First-principles data

Formula, Symmetry, experiment, Method, Result
cesium dititanate (Cs2Ti2O5), C2/m, -, r2SCAN, mass density 4.54 g cm⁻³; energy relative to the most stable decomposition products -16 meV/atom; cohesive energy 5.67 eV/atom
NbN, Fm-3m, "density 8.4 g/cm³ (NaCl type), cohesive energy 7.405 eV per atom (NaCl type)", r2SCAN, mass density 8.27 g cm⁻³; cohesive energy 6.72 eV/atom; D(EF) 0.427 per eV per atom
ZrCoAl5, P4/mmm, -, r2SCAN, mass density 4.24 g cm⁻³; energy relative to the most stable decomposition products -6 meV/atom; cohesive energy 4.55 eV/atom; D(EF) 0.29 per eV per atom
PbSc2S4, Cmcm, PbSc2S4 (orthorhombic): density 4.711 g/cm³ (X-ray density), r2SCAN, mass density 4.62 g cm⁻³; energy relative to the most stable decomposition products 13 meV/atom; cohesive energy 4.99 eV/atom